Computed values

Calculations on Al2O3 (R-3) with PET-OMAD-S (machine-learned potential) yield a modulus of rigidity (Hill average) of 128.0 GPa, an E$_{Hill}$ of 314.8 GPa, an elastic stiffness c11 of 447.0 GPa, an elastic stiffness c12 of 120.3 GPa, an elastic stiffness c13 of 76.46 GPa and an elastic stiffness c33 of 332.9 GPa. Experiment gives Al2O3 (phase not stated) a Young's modulus of 390 GPa (298 K). Experiment gives Al2O3 (α (corundum), R-3c) a shear modulus of 162 GPa (ceramic, 99.9% pure).

Calculations on V$_{2}$WSi$_{2}$ (P4/mbm, No. 127) with MACE-MPA-0 (machine-learned potential) yield a modulus of rigidity (Hill average) of 125.7 GPa, an E$_{Hill}$ of 317.2 GPa, an elastic stiffness c11 of 414.7 GPa, an elastic stiffness c12 of 162.4 GPa, an elastic stiffness c13 of 146.3 GPa and an elastic stiffness c33 of 290.4 GPa.

With PET-OMAD-S (machine-learned potential), we obtain for ZnCdSi$_{2}$P$_{3}$As (P1, No. 1) a modulus of rigidity (Hill average) of 41.06 GPa, an E$_{Hill}$ of 105.3 GPa, a maximum zone-centre vibrational frequency of the computational cell of 475.3 cm-1, a polycrystalline Poisson's ratio ν (Hill average) of 0.282, a polycrystalline P-wave velocity of 5.754 km s⁻¹ and a polycrystalline transverse sound velocity of 3.171 km s⁻¹.

Calculations on LaYIrPd (F-43m) with PET-OMat-S (machine-learned potential) yield a modulus of rigidity (Hill average) of 24.28 GPa, an E$_{Hill}$ of 67.05 GPa, an elastic stiffness c11 of 133.0 GPa, an elastic stiffness c12 of 73.80 GPa, an elastic stiffness c44 of 21.27 GPa and a polycrystalline Poisson's ratio ν (Hill average) of 0.381.

With PET-MAD-S 1.6 (machine-learned potential), we obtain for Cd$_{2}$Zn$_{2}$SSe$_{3}$ (Amm2, No. 38) a modulus of rigidity (Hill average) of 21.94 GPa, an E$_{Hill}$ of 58.33 GPa, a polycrystalline Poisson's ratio ν (Hill average) of 0.329, a polycrystalline P-wave velocity of 4.058 km s⁻¹, a polycrystalline transverse sound velocity of 2.047 km s⁻¹ and an elastic-constant Debye temperature T$_{D}$ of 234.4 K.

With GGA-PBEsol, we obtain for rocksalt barium oxide a modulus of rigidity (Hill average) of 37.74 GPa, an E$_{Hill}$ of 97.56 GPa, an elastic stiffness c11 of 136.6 GPa, an elastic stiffness c12 of 49.22 GPa, an elastic stiffness c44 of 34.21 GPa and a maximum zone-centre vibrational frequency of the computational cell of 168.2 cm-1. When it is measured, the shear modulus is 36.7 GPa (rock salt, 280 K, adiabatic, Hill average of single-crystal constants, ultrasonic pulse), the C11 is 122 GPa (cubic, single crystal, 298 K), the C12 is 49 GPa and the C44 is 34.4 GPa (cubic, single crystal, 298 K).

With GGA-PBEsol, we obtain for Hf$_{2}$TiSnC$_{4}$ (P3m1, No. 156) a modulus of rigidity (Hill average) of 47.67 GPa, an E$_{Hill}$ of 129.4 GPa, an elastic stiffness c11 of 235.4 GPa, an elastic stiffness c12 of 144.0 GPa and an elastic stiffness c13 of 114.7 GPa.

Calculations on MgCd3SeTe3 (P3m1) with PET-OMAD-S+D3(BJ) (machine-learned potential) yield a modulus of rigidity (Hill average) of 11.37 GPa, an E$_{Hill}$ of 31.47 GPa, an elastic stiffness c11 of 60.95 GPa, an elastic stiffness c12 of 40.38 GPa, an elastic stiffness c13 of 32.82 GPa and an elastic stiffness c33 of 72.79 GPa.

With MACE-MPA-0 (machine-learned potential), we obtain for BeCd4S5 (I-4) a modulus of rigidity (Hill average) of 20.98 GPa, an E$_{Hill}$ of 55.83 GPa, an elastic stiffness c11 of 77.14 GPa, an elastic stiffness c12 of 39.33 GPa, an elastic stiffness c13 of 46.69 GPa and an elastic stiffness c33 of 74.11 GPa.

Calculations on RbNa$_{2}$BiBr$_{6}$ (R3, No. 146) with PET-MAD-S 1.6 (machine-learned potential) yield a modulus of rigidity (Hill average) of 5.46 GPa, an E$_{Hill}$ of 14.64 GPa, an elastic stiffness c11 of 22.81 GPa, an elastic stiffness c12 of 13.50 GPa, an elastic stiffness c13 of 10.99 GPa and an elastic stiffness c33 of 20.94 GPa.

With MACE-MPA-0 (machine-learned potential), we obtain for La$_{3}$Zn$_{2}$Sn$_{2}$ (Immm, No. 71) a modulus of rigidity (Hill average) of 24.14 GPa, an E$_{Hill}$ of 62.54 GPa, a polycrystalline Poisson's ratio ν (Hill average) of 0.296, a polycrystalline P-wave velocity of 3.590 km s⁻¹, a polycrystalline transverse sound velocity of 1.934 km s⁻¹ and an elastic-constant Debye temperature T$_{D}$ of 209.6 K.

Calculations on LaYCu2Ge2 (P-3m1) with PET-MAD-S 1.6 (machine-learned potential) yield a modulus of rigidity (Hill average) of 50.50 GPa, an E$_{Hill}$ of 125.3 GPa, an elastic stiffness c11 of 168.3 GPa, an elastic stiffness c12 of 46.19 GPa, an elastic stiffness c13 of 51.11 GPa and an elastic stiffness c33 of 105.8 GPa.

Calculations on CaZrCl$_{6}$ (Fm$\bar{3}$m, No. 225) with GGA-PBEsol yield a modulus of rigidity (Hill average) of 12.13 GPa, an E$_{Hill}$ of 32.06 GPa, an elastic stiffness c11 of 76.42 GPa, an elastic stiffness c12 of 6.60 GPa and an elastic stiffness c44 of 4.85 GPa.

Calculations on Na$_{2}$Ge$_{2}$O$_{5}$ (sodium digermanate) (C2/m, No. 12) with MACE-MPA-0 (machine-learned potential) yield a modulus of rigidity (Hill average) of 21.41 GPa, an E$_{Hill}$ of 57.79 GPa, a polycrystalline Poisson's ratio ν (Hill average) of 0.349, a polycrystalline P-wave velocity of 5.030 km s⁻¹, a polycrystalline transverse sound velocity of 2.419 km s⁻¹ and an elastic-constant Debye temperature T$_{D}$ of 338.6 K.

With MACE-MPA-0 (machine-learned potential), we obtain for Ru$_{3}$Cu$_{2}$Ag (P3m1, No. 156) a modulus of rigidity (Hill average) of 76.53 GPa, an E$_{Hill}$ of 200.8 GPa, an elastic stiffness c11 of 337.4 GPa, an elastic stiffness c12 of 136.0 GPa, an elastic stiffness c13 of 99.47 GPa and an elastic stiffness c33 of 274.0 GPa.

Calculations on ScAuCu (Cmcm, No. 63) with PET-OMat-S (machine-learned potential) yield a modulus of rigidity (Hill average) of 36.77 GPa, an E$_{Hill}$ of 98.88 GPa, a polycrystalline Poisson's ratio ν (Hill average) of 0.344, a polycrystalline P-wave velocity of 4.013 km s⁻¹, a polycrystalline transverse sound velocity of 1.954 km s⁻¹ and an elastic-constant Debye temperature T$_{D}$ of 251.5 K.

Calculations on MnRhPtAl (F$\bar{4}$3m, No. 216) with MACE-MPA-0 (machine-learned potential) (remark: doubtful: the cell is unstable against strain in DFT) yield a modulus of rigidity (Hill average) of 35.40 GPa, an E$_{Hill}$ of 100.3 GPa, an elastic stiffness c11 of 205.5 GPa, an elastic stiffness c12 of 196.9 GPa, an elastic stiffness c44 of 98.37 GPa and a polycrystalline Poisson's ratio ν (Hill average) of 0.416.

With rigid-ion Morse (force field), we obtain for SnSi3O8 (Pmmm) a modulus of rigidity (Hill average) of 128.5 GPa, an E$_{Hill}$ of 335.1 GPa, a polycrystalline Poisson's ratio ν (Hill average) of 0.304, a polycrystalline P-wave velocity of 9.579 km s⁻¹, a polycrystalline transverse sound velocity of 5.086 km s⁻¹ and an elastic-constant Debye temperature T$_{D}$ of 807.0 K.

Calculations on La2Cu2GeSn (P-6m2) with SevenNet-l3i5 (machine-learned potential) yield a modulus of rigidity (Hill average) of 23.88 GPa, an E$_{Hill}$ of 63.76 GPa, an elastic stiffness c11 of 117.5 GPa, an elastic stiffness c12 of 63.41 GPa, an elastic stiffness c13 of 50.20 GPa and an elastic stiffness c33 of 62.06 GPa.

With HISS, we obtain for VSbO5 (C2/c) (remark: doubtful: the cell is unstable against strain in DFT) a modulus of rigidity (Hill average) of 28.48 GPa, an E$_{Hill}$ of 77.98 GPa, a polycrystalline Poisson's ratio ν (Hill average) of 0.369, a polycrystalline P-wave velocity of 5.702 km s⁻¹, a polycrystalline transverse sound velocity of 2.599 km s⁻¹ and an elastic-constant Debye temperature T$_{D}$ of 360.0 K.

Calculations on CrAlGa3 (R-3m) with GGA-PBEsol yield a modulus of rigidity (Hill average) of 72.35 GPa, an E$_{Hill}$ of 174.5 GPa, a maximum zone-centre vibrational frequency of the computational cell of 422.7 cm-1, a polycrystalline Poisson's ratio ν (Hill average) of 0.206, a polycrystalline P-wave velocity of 5.974 km s⁻¹ and a polycrystalline transverse sound velocity of 3.634 km s⁻¹.

With PET-MAD-S 1.6 (machine-learned potential), we obtain for Li2GaAlO4 (I-4) a modulus of rigidity (Hill average) of 53.57 GPa, an E$_{Hill}$ of 136.6 GPa, an elastic stiffness c11 of 134.1 GPa, an elastic stiffness c12 of 72.33 GPa, an elastic stiffness c13 of 88.87 GPa and an elastic stiffness c33 of 152.0 GPa.

With GGA-PBEsol, we obtain for MgSc2Se2Te2 (P1) a modulus of rigidity (Hill average) of 6.54 GPa, an E$_{Hill}$ of 17.70 GPa, a polycrystalline Poisson's ratio ν (Hill average) of 0.353, a polycrystalline P-wave velocity of 2.703 km s⁻¹ and a polycrystalline transverse sound velocity of 1.289 km s⁻¹.

Calculations on PdRh$_{2}$Ga$_{3}$ (P4/mmm, No. 123) with PET-OMat-S (machine-learned potential) yield a modulus of rigidity (Hill average) of 47.66 GPa, an E$_{Hill}$ of 129.9 GPa, an elastic stiffness c11 of 228.9 GPa, an elastic stiffness c12 of 108.1 GPa, an elastic stiffness c13 of 139.3 GPa and an elastic stiffness c33 of 185.9 GPa.